Pd (space group Im3̄m, No. 229)
functional: BEEF-vdW
density of states within about 0.2 eV of the Fermi level: 1.409 states/eV per atom
mean Fermi velocity: 4.276 10⁵ m/s

Fe₂AuPdNi₄ (space group P4/mmm, No. 123)
functional: r²SCAN
density of states within about 0.2 eV of the Fermi level: 0.640 states/eV per atom
spin polarisation near the Fermi level: -60.17 %
largest spin moment on one atom: 3.375 μB
orbital moment of the most magnetic element: 0.059 μB

Ba2PdNiSb2 (space group P-6m2), +2.4% biaxial strain in the (0001) plane
functional: WC
density of states within about 0.2 eV of the Fermi level: 0.919 states/eV per atom
spin polarisation near the Fermi level: -23.90 %
largest spin moment on one atom: 0.366 μB

Zn₄GeSTe₄ (space group I4mm, No. 107)
functional: r²SCAN
density of states within about 0.2 eV of the Fermi level: 0.280 states/eV per atom

Hf₂Mo (space group C2/m, No. 12)
functional: HSE12s
density of states within about 0.2 eV of the Fermi level: 0.695 states/eV per atom

ScCoTiSi₂ (space group C2/m, No. 12), under biaxial strain of +1% in the (100) plane
functional: SCAN+rVV10
density of states within about 0.2 eV of the Fermi level: 0.542 states/eV per atom

BaCuTe₂ (space group P4/nmm, No. 129), under biaxial strain of +0.5% in the (001) plane
functional: rVV10
density of states within about 0.2 eV of the Fermi level: 0.257 states/eV per atom

PdNb₂Se₆, ultrathin sheet
functional: GGA-PBEsol
density of states within about 0.2 eV of the Fermi level: 0.215 states/eV per atom

W₂N₃Br₃ (space group Pm, No. 6)
functional: r2SCAN+rVV10
density of states within about 0.2 eV of the Fermi level: 0.342 states/eV per atom

PdPt₂NiGe₂ (space group P3m1, No. 156), pressure: 3 GPa
functional: HSE
density of states within about 0.2 eV of the Fermi level: 0.254 states/eV per atom

Ta₆InSn (space group Pm3̄, No. 200)
functional: v2-sregTM
density of states within about 0.2 eV of the Fermi level: 1.346 states/eV per atom

MgLa₂NiIn (space group P4/mmm, No. 123)
functional: GGA-PBEsol
density of states within about 0.2 eV of the Fermi level: 0.835 states/eV per atom

TaW₂S₄Se₂ (space group Cm, No. 8)
functional: r2SCAN+D3(BJ)
density of states within about 0.2 eV of the Fermi level: 0.334 states/eV per atom

RuFeO₃ (space group R3c, No. 161)
functional: GGA-PBEsol
density of states within about 0.2 eV of the Fermi level: 0.583 states/eV per atom
spin polarisation near the Fermi level: 3.10 %
largest spin moment on one atom: 2.762 μB

SnZn₄Se₅ (space group I4/mmm, No. 139), pressure: 5 GPa
functional: vdW-DF-C09
density of states within about 0.2 eV of the Fermi level: 0.181 states/eV per atom

Ge₂Ga₂S₅ (space group P3̄m1, No. 164), under biaxial strain of -3.6% in the (0001) plane
functional: rev-vdW-DF2
density of states within about 0.2 eV of the Fermi level: 0.148 states/eV per atom
energy relative to the unstrained cell: 22.89 meV/atom
mean in-plane stress, positive in tension: -5.418 GPa